Calculated properties

AlxGa1−xAs (x = 0.9375)/GaAs1−xPx (x = 0.125) interface, pseudomorphic on GaAs(001)
functional: HSE06 + SOC
conduction-band offset (GaAs0.875P0.125 minus Al0.9375Ga0.0625As): -0.0533 eV
valence-band offset (Al0.9375Ga0.0625As minus GaAs0.875P0.125): -0.514 eV
calculated band gap of Al0.9375Ga0.0625As: 1.97 eV
calculated band gap of GaAs0.875P0.125: 1.40 eV

AlSb/InP on InAs0.375P0.625(001)
functional: HSE06 + SOC
conduction-band offset (InP minus AlSb): -0.722 eV
valence-band offset (AlSb minus InP): 0.763 eV
calculated band gap of AlSb: 1.21 eV
calculated band gap of InP: 1.25 eV

Cd0.5625Mg0.4375Se0.0625Te0.9375/CdTe interface, pseudomorphic on CdTe(001)
functional: HSE06 + SOC
conduction-band offset (CdTe minus Cd0.5625Mg0.4375Se0.0625Te0.9375): -0.334 eV
valence-band offset (Cd0.5625Mg0.4375Se0.0625Te0.9375 minus CdTe): -0.271 eV
calculated band gap of Cd0.5625Mg0.4375Se0.0625Te0.9375: 1.87 eV
calculated band gap of CdTe: 1.27 eV

AlxGa1−xAs (x = 0.75)/Al0.5Ga0.5As0.875P0.125 interface, pseudomorphic on GaAs(001)
functional: HSE06 + SOC
conduction-band offset (Al0.5Ga0.5As0.875P0.125 minus Al0.75Ga0.25As): 0.0682 eV
valence-band offset (Al0.75Ga0.25As minus Al0.5Ga0.5As0.875P0.125): -0.101 eV
calculated band gap of Al0.75Ga0.25As: 1.96 eV
calculated band gap of Al0.5Ga0.5As0.875P0.125: 1.93 eV